First-principles data

Calculations on Hf1 Li2 Se5 Sr2 (C2/m, No. 12) (-1.5% biaxial strain in the (001) plane, other dimensions held) with PBEsol yield an energy difference ΔE with respect to the unstrained lattice of 4.073 meV/atom and an average of the two in-plane principal stresses (tension taken as positive) of -1.911 GPa.